A kink in the step along [011] on the (100) surface of Rh (Fm-3m) (unreconstructed, from the vicinal (29 -5 3) surface with kinks 10.7 Å apart and terraces 9.7 Å wide) was studied in DFT (PBEsol), where its drop in kink creation energy on geometry optimisation equals 56 meV and its excess broken bonds per kink over a straight step (bond length ≤ 3.20 Å) equals 1.